Simulation summary

With rev-vdW-DF2, we obtain for S-phase Al2CuMg (001) (7.0 Å slab) a WF of 4.08 eV. With PBE+D3(BJ), we obtain for the V_{Sb} (q = 0) defect (6-fold site) in Bi2SbTe3 [P3m1, No. 156] (36-atom host supercell, chemical potentials taken from the elemental phases) a defect formation enthalpy ΔHf of 1.72 eV. With WC, we obtain for Ba2SrF6 [P-3m1, No. 164] (remark: doubtful: it includes the strain energy of another functional's geometry) a formation energy of -3.88 eV atom⁻¹. Calculations on ordered ZnSe0.25S0.75 [Cm, No. 8] with PBEsol yield a V/N of 20.0 A^3/atom. With rVV10, we obtain for Sn2AsPCl2 [Pm] a computed largest eigenvalue gap in the neighborhood of the Fermi level of 1.243 eV and a computed occupied-unoccupied gap of 1.243 eV. With WC, we obtain for the (100) surface of Ru2CuAl6 [C2/m] (8.4 Å film) (remark: doubtful: it includes the strain energy of another functional's geometry) a specific surface energy of 1.74 J/m². Calculations on ordered CdS0.5Se0.5 (100) [Pmn21, No. 31] (6.3 Å slab) with LDA yield a conduction band minimum below the vacuum level of 4.32 eV. Calculations on Cd3SeTe2 [Imm2, No. 44] with PBEsol yield an a-axis lattice constant of 4.488 Å, a lattice parameter b of 13.45 Å, a lattice parameter c of 6.320 Å, a density of 5.844 g/cm^3, a ⟨dNN⟩ of 2.690 Å and a smallest interatomic separation of 2.633 Å. Calculations on the Bi_{Ti} defect (6-fold site) in ε-TiO (1/18 substitution) with PBE yield an a-axis lattice constant of 5.062 Å, a lattice parameter c of 2.969 Å, an average distance from the dopant site to its 6 nearest neighbors of 2.382 Å and a volumetric strain based on volume per atom of 4.825 %. Calculations on wurtzite CuCl (11-20) [P63mc, No. 186] (7.4 Å slab) with PBEsol yield a specific surface energy of 0.06 J/m². With HSE06@PBE, we obtain for a 2D form of ZnI2O6 [P3, No. 143] (2-layer slab) a computed minimum direct band gap of 4.351 eV. With rSCAN, we obtain for the (10-11) surface of CaMg2Sb2 [P-3m1] (17.7 Å film) an ionisation energy of 5.20 eV.